First-principles data

According to r2SCAN, intermetallic V₂ReCo (P4/mmm, No. 123) has a density of 11.09 g cm⁻³, a decomposition energy ΔEd (compound minus competing phases) of 25 meV per atom, an atomization energy per atom of 5.68 eV per atom and a density of states at the Fermi level of 0.57 per eV per atom.

Measurements on B4C (R-3m) find a density of 2.5 g/cm³ (fibre) and a cohesive energy of 3020 kJ/mol. According to r2SCAN+rVV10, B₄C (C2, No. 5) has a density of 2.55 g cm⁻³, a decomposition energy ΔEd (compound minus competing phases) of 13 meV per atom and an atomization energy per atom of 6.68 eV per atom.

At the r2SCAN level, titanium vanadium oxide (TiVO₃) (R-3, No. 148) shows a density of 4.74 g cm⁻³, a decomposition energy ΔEd (compound minus competing phases) of -29 meV per atom and an atomization energy per atom of 6.56 eV per atom.

At the r2SCAN level, bismuth gallium hafnium oxide (BiGaHf₂O₈) (P2, No. 3) shows a density of 8.86 g cm⁻³, a decomposition energy ΔEd (compound minus competing phases) of 76 meV per atom and an atomization energy per atom of 5.92 eV per atom.

At the PBEsol level, vanadium chromium carbide (VCr₂C₂) (Cmcm, No. 63) shows a density of 6.64 g cm⁻³, a decomposition energy ΔEd (compound minus competing phases) of 87 meV per atom and a density of states at the Fermi level of 0.70 per eV per atom.